Simulation summary

We ran RPBE on r2SCAN geometries on Re in solid solution in cubic ZrN in Fm-3m, #225 (chemical-potential range limited by precipitation of the pure elements or by vacancies forming spontaneously, without other compounds as competing phases) (remark: not checked against measurements) and found that its activation energy for interstitial diffusion at equilibrium under Zr-rich conditions, referenced to the most stable site is 6.48 eV and its activation energy for interstitial diffusion at equilibrium under N-rich conditions, referenced to the most stable site is 8.45 eV.
We ran r²SCAN on orthorhombic Pd3Be in Cmcm, #63 (remark: not checked against measurements) and found that its G/A (ballistic) across (111) is 0.686 ×10¹⁵ S/m² and its average Sharvin conductance per unit area over all plane orientations is 0.628 ×10¹⁵ S/m².